Computed values

Calculations on ordered Ga0.75Al0.25Sb [P-43m, #215] with r2SCAN+rVV10 yield a 1D u_rms(Ga) at 298 K of 0.107 Å, a 1D u_rms(Al) at 298 K of 0.105 Å and a 1D u_rms(Sb) at 298 K of 0.098 Å.
With r²SCAN, we obtain for Sc2AsTe [P63/mmc, #194] a 1D u_rms(Sc) at 298 K of 0.082 Å, a 1D u_rms(As) at 298 K of 0.075 Å and a 1D u_rms(Te) at 298 K of 0.076 Å.
With r²SCAN, we obtain for NiGaV3Se8 [R3m] a 1D u_rms(Ni) at 298 K of 0.097 Å, a 1D u_rms(Ga) at 298 K of 0.087 Å, a 1D u_rms(V) at 298 K of 0.092 Å and a 1D u_rms(Se) at 298 K of 0.091 Å.
Calculations on Pd21Ge8 [I41/a] with r²SCAN yield a 1D u_rms(Pd) at 298 K of 0.098 Å and a 1D u_rms(Ge) at 298 K of 0.093 Å.
With r²SCAN, we obtain for olivine-type NaGdGeO4 a 1D u_rms(Na) at 298 K of 0.111 Å, a 1D u_rms(Gd) at 298 K of 0.072 Å, a 1D u_rms(Ge) at 298 K of 0.072 Å and a 1D u_rms(O) at 298 K of 0.092 Å.
Calculations on L-SbOF with r2SCAN+rVV10 yield a 1D u_rms(Sb) at 298 K of 0.099 Å, a 1D u_rms(O) at 298 K of 0.125 Å and a 1D u_rms(F) at 298 K of 0.156 Å.
With r2SCAN+rVV10, we obtain for In2Se2S [C2/m, #12] a 1D u_rms(In) at 298 K of 0.125 Å, a 1D u_rms(Se) at 298 K of 0.120 Å and a 1D u_rms(S) at 298 K of 0.124 Å.
With r²SCAN, we obtain for Gd4Al4O11 [Pm, #6] a 1D u_rms(Gd) at 298 K of 0.065 Å, a 1D u_rms(Al) at 298 K of 0.058 Å and a 1D u_rms(O) at 298 K of 0.070 Å.